AlB2-type zirconium diboride [P6/mmm, no. 191], spin-orbit: if heavy by phonons alone in r2SCAN, at 300 K → r2SCAN electron-phonon resistivity at 300 K, SOC-corrected where applicable 5.16 micro-ohm cm, electron mean free path λ at 300 K (r2SCAN, with any SOC correction) 47.2 nm
CuLiK₃SiAs₃ [P2₁/m, no. 11] by DFT (r2SCAN) → theoretical EP at the smallest direct gap 0.00 eV
Sc₃PbTe₆ [R3̄, no. 148], spin-orbit: if heavy by the bands' velocities (r2SCAN, with PBEsol's spin-orbit correction) → r²SCAN intraband plasma frequency with spin-orbit coupling correction, if any 1.97 eV
FeSbO3 [Pnma], (102) surface by r2SCAN+U (remark: perhaps lowered by a distortion) → surface formation energy 0.24 J m-2